{"formula": "the reaction SiFCH3* → SiCH3* + F* on Si-terminated hexagonal MoSi2(10-11)", "xc": "harmonic transition-state theory on rev-vdW-DF2", "remark": "this method missed its lab check on barriers", "log10 of the forward rate constant in s⁻¹ (200 °C)": 8.3, "log10 of the forward rate constant in s⁻¹ (300 °C)": 9.0, "log10 of the forward rate constant in s⁻¹ (400 °C)": 9.5, "log10 of the backward rate constant in s⁻¹ (300 °C, per site at unit coverages)": 7.6}
{"formula": "reaction CH3C(CH2)CHC(CH3)CH2O* → dmpd* + O* on Ru(10-11)", "case": "dmpd: 2,4-dimethylpentadienyl", "xc": "harmonic transition-state theory on RPBE//rev-vdW-DF2", "log10 of the forward rate constant in s⁻¹ (200 °C)": 7.0, "log10 of the forward rate constant in s⁻¹ (300 °C)": 8.1, "log10 of the forward rate constant in s⁻¹ (400 °C)": 8.9, "log10 of the backward rate constant in s⁻¹ (300 °C, per site at unit coverages)": -3.0}
{"formula": "reaction Ir(Me-amd)* → Ir* + Me-amd* on Ir(111)", "case": "Me-amd: N,N'-dimethylacetamidinate", "xc": "harmonic transition-state theory on rev-vdW-DF2", "remark": "this method missed its lab check on barriers", "log10 of the forward rate constant in s⁻¹ (200 °C)": 4.8, "log10 of the forward rate constant in s⁻¹ (300 °C)": 5.9, "log10 of the forward rate constant in s⁻¹ (400 °C)": 6.6, "log10 of the backward rate constant in s⁻¹ (300 °C, per site at unit coverages)": 9.6}
{"formula": "reaction Rh(acac)(CO)2* → Rh(acac)(CO)* + CO* on Rh(111) precovered with 10.2 H per nm²", "case": "1.57 nm² cell, acac: acetylacetonate", "xc": "harmonic transition-state theory on RPBE//rev-vdW-DF2", "remark": "may be too fast, as any rise to the separated fragments isn't counted", "log10 of the forward rate constant in s⁻¹ (200 °C)": 10.1, "log10 of the forward rate constant in s⁻¹ (300 °C)": 10.6, "log10 of the forward rate constant in s⁻¹ (400 °C)": 11.0, "log10 of the reaction probability per collision from the gas (300 °C, if the layer doesn't block it)": -5.6}
{"formula": "the reaction cyclo[C(CC)CHCH(O)CHCHCH]* + O* → cyclo[C(CC)CCH(O)CHCHCH]* + OH* on Mo(111)", "xc": "harmonic transition-state theory on RPBE//rev-vdW-DF2", "log10 of the forward rate constant in s⁻¹ (200 °C, per site at unit coverages)": 0.5, "log10 of the forward rate constant in s⁻¹ (300 °C, per site at unit coverages)": 2.7, "log10 of the forward rate constant in s⁻¹ (400 °C, per site at unit coverages)": 4.3, "log10 of the backward rate constant in s⁻¹ (300 °C, per site at unit coverages)": 2.9}
{"formula": "the reaction SiCl3N(CH3)2* → SiCl2N(CH3)2* + Cl* on Ni-terminated δ-Ni2Si(100) (axes b < a < c)", "xc": "harmonic transition-state theory on r2SCAN+rVV10//rev-vdW-DF2", "remark": "the same calculation in rev-vdW-DF2 missed its lab check on barriers", "log10 of the forward rate constant in s⁻¹ (200 °C)": 7.6, "log10 of the forward rate constant in s⁻¹ (300 °C)": 8.4, "log10 of the forward rate constant in s⁻¹ (400 °C)": 9.0, "log10 of the backward rate constant in s⁻¹ (300 °C, per site at unit coverages)": -1.0, "log10 of the reaction probability per collision from the gas (300 °C)": 0.0}